First-principles data

According to GGA-PBEsol, Ge6SiO8 [F-43m] has a refractive index at 193 nm of 1.788, an extinction coefficient at 193 nm of 1.212, a long-wavelength refractive index (mean over directions) of 2.165 and a birefringence (extraordinary less ordinary index) of 0.000.